DFT results

MgZnO2 in P-4m2, (001) in-plane biaxial strain of -1% by SevenNet-l3i5+D3(BJ) (machine-learned potential) -> ΔE vs. the undeformed cell 0.694 meV per atom, mean in-plane stress σ_∥ (positive = tensile) -0.937 GPa